With DFT-LDA, we obtain for Cu<sub>2</sub>ZnI<sub>2</sub>Cl<sub>2</sub> (Cmm2) a cell volume per atom of 24 Å³/atom. With GGA-PBEsol, we obtain for WO<sub>3</sub> (Pbcn) (+1% uniaxial strain along [100]) an E<sub>strained</sub> − E<sub>unstrained</sub> of 0.048 meV atom⁻¹ and a uniaxial stress (tension positive) of 0.127 GPa. With HSE, we obtain for Ti2Os (P-3m1) (remark: without LO-TO splitting) a top zone-centre optical mode of 336 cm-1. Calculations on MnHgSe<sub>2</sub> (R-3m) with r²SCAN yield a formation enthalpy of -0.5 eV per atom. Calculations on ZnAlPSe (R3m) with AFQMC yield a cohesive energy of 3.577 eV per atom. With DFT-LDA, we obtain for PtAu<sub>3</sub> (Pmmm) a density of states within about 0.2 eV of the Fermi energy of 0.385 states/eV per atom and a mean magnitude of the group velocity on the Fermi surface of 7.497 10⁵ m/s. Calculations on AgCuGa<sub>2</sub>O<sub>4</sub> (P-6m2) with PBEsol+U yield an arithmetic mean of the Voigt and Reuss shear moduli of 51.76 GPa, a Hill Young's modulus E<sub>H</sub> of 140.0 GPa, a second-order elastic constant C<sub>11</sub> of 243.4 GPa, a second-order elastic constant C<sub>12</sub> of 88.55 GPa and a second-order elastic constant C<sub>13</sub> of 88.14 GPa. Calculations on K2NiF4-type Ca<sub>2</sub>SiO<sub>4</sub> with GGA-PBEsol (remark: without LO-TO splitting) yield a top zone-centre optical mode of 739 cm-1. With rVV10, we obtain for BiSbAlS<sub>4</sub>Cl (Cm) (on the lattice of BiSbAlS4Br) (remark: without LO-TO splitting) a top zone-centre optical mode of 327 cm-1. With evGW0@r2SCAN, we obtain for CuPt-ordered Ga<sub>0.5</sub>Al<sub>0.5</sub>As (+1.5% biaxial strain in the (0001) plane) a calculated minimum direct band gap of 1.633 eV. Calculations on AgZn2InO4 (I-42m) (-1% uniaxial strain along [110]) with PET-MAD-S 1.6 (machine-learned potential) yield a cell volume per atom of 14 Å³/atom. With r²SCAN, we obtain for PtSn<sub>4</sub> (Ccce) a density of states within about 0.4 eV of the Fermi energy of 0.315 states/eV per atom.